Computed values

| crystal | symmetry | system | functional | remark | result |
|---|---|---|---|---|---|
| Ba₂YS₃ | - | (010) surface slab, ≈13-Å-thick layer with the outermost S substituted by Se, indices in the ordered crystal's lattice basis | GGA-PBEsol | - | density of states within about 0.2 eV of the Fermi level 0.395 states/eV per atom |
| CoPtNi₅ | #160 | - | OFR2 | - | density of states within about 0.2 eV of the Fermi level 1.340 states/eV per atom; spin polarisation near the Fermi level -75.47 %; largest spin moment on one atom 1.779 μB |
| Ba2Au5Ge3 | P-4m2 | neutral Au vacancy (site 3 of 4), 30-atom cell, from the pure elements | PET-OMat-S (machine-learned potential) | - | formation energy 1.04 eV |
| Cd₄HgSeTe₄ | #1 | zinc incorporated on the cadmium sublattice (ZnCd) (site 4 of 4), 1 in every 12 substituted | HSE06 hybrid DFT | - | substitution energy -0.04 eV |
| Sc₄InBiO | #11 | neutral vacancy on the oxygen sublattice (VO), 28 atoms per supercell | GGA-PBEsol | doubtful: it relaxed to a cell whose proportions differ from the given one's by over 8% | density of states within about 0.4 eV of the Fermi level 0.875 states/eV per atom |
| HgSbTeI(010) surface | #8 | 6.4 Å thick film | revTPSS | - | computed smallest direct gap 1.060 eV |
| Rb₂MgCdF₆ | #225 | - | DD-RSH-CAM | - | computed widest gap near the Fermi level 11.51 eV; computed gap between filled and empty levels 11.51 eV |
| Ti2MnTe6 | - | sheet | GGA-PBEsol | - | lattice constant a 3.664 Å; lattice constant b 18.70 Å; height between the outermost atoms 3.530 Å |
| Sr3Pd2As3 | Cmcm | (010) surface, 11.2 Å film | HSE06 hybrid DFT | - | computed band gap 0.00 eV |
| Mg2Sn5 | P4/mbm | (100) surface, 5.2 Å film | GGA-PBEsol | - | mean distance to the nearest neighbour 2.902 Å; distance between the film's outermost nuclei 4.915 Å; shortest distance between two atoms 2.885 Å |
| PbSnSTe(010) surface | #8 | 6.4 Å thick film | r2SCAN+rVV10 | - | computed smallest direct gap 0.710 eV |
| IrB(100) surface | #63 | 10.1 Å thick film | r2SCAN meta-GGA | - | density of states within about 0.2 eV of the Fermi level 0.258 states/eV per atom |